Calculated properties

According to r2SCAN, a neutral B interstitial in HfMoN₂ (space group P6̄m2) (32-atom cell) has a density of states within about 0.4 eV of the Fermi level of 0.415 states/eV per atom.

At the r2SCAN level, Ca₂Ag(100) surface (space group I4/mmm) (7.3 Å film) (remark: doubtful) shows a density of states within about 0.2 eV of the Fermi level of 0.898 states/eV per atom.

According to PBEsol, FrRb₂Br₃ (space group P3̄m1) has a bulk modulus of 13 GPa.

According to r2SCAN, C substituting for B (9-fold site) in ZrNbB2 (space group C2) (1 in 14) has a substitution energy of 0.93 eV.

At the EAM (force field) level, PdNi₅(112̄0) surface (space group P6̄m2) (7.6 Å film) shows a surface energy of 1.81 J/m2.

According to r2SCAN, the (100) surface of Ta3NbN4 (space group Imm2) (4.4 Å film) (remark: doubtful: it includes the strain energy of another functional's geometry) has a surface energy of 3.43 J/m2.

At the PET-OMat-S (machine-learned potential) level, Ir₂CuPd (space group F222) shows a volume of 14.0 Å³/atom.

At the BEEF-vdW level, a S dopant on a C site in CaMo₂Ge₂C (space group P4/mmm) (1 in 4) shows a density of states within about 0.4 eV of the Fermi level of 0.502 states/eV per atom.

According to r2SCAN, Ba₂SrSb₂(112̄0) surface (space group P3̄m1) (8.6 Å film) has an electron affinity of 2.40 eV.

At the PBEsol level, a neutral B interstitial in RuIr₃ (space group Pm3̄m) (32-atom cell, Ru-rich) (remark: doubtful) shows a formation energy of 0.85 eV.

According to PBEsol, a neutral Pt interstitial in MgPt₂Ga (space group P6₃/mmc) (32-atom cell) has a density of states within about 0.4 eV of the Fermi level of 0.370 states/eV per atom.

At the HSE12s level, Cd₃Zn₂S₂Te₃(112̄0) surface (space group R3m) (4.3 Å film) shows an electron affinity of 3.14 eV.